DFT results

Sr<sub>2</sub>Pd<sub>4</sub>As<sub>3</sub>Sb [#115] by DFT-PBEsol (remark: without LO-TO splitting) → ω<sub>max</sub>(Γ) 217 cm⁻¹
Y<sub>2</sub>Si<sub>2</sub>O<sub>7</sub> [#227], uniaxial strain ε = -0.5% along [110] by DFT-r2SCAN → calculated density 5.179 g/cm3, average nearest-neighbour interatomic distance 1.893 angstrom, minimum first-shell distance around Y 2.080 angstrom, distance from yttrium to the furthest atom in its first coordination sphere 2.081 angstrom, mean lateral strain ε<sub>lat</sub> 0.130 %; vs measured: unstrained Y2Si2O7 (phase not stated): density = 4.06 g/cm³